DFT results

Gd₄VO₄Se₄ [C2/m, monoclinic], (2 0 1̄) slab; DFT (r2SCAN); surface formation energy: 0.46 J/m²
Lu₃Cu₃Sb₄ [I4̄3d, cubic]; r²SCAN+rVV10; atomic volume: 20.8 Å3/atom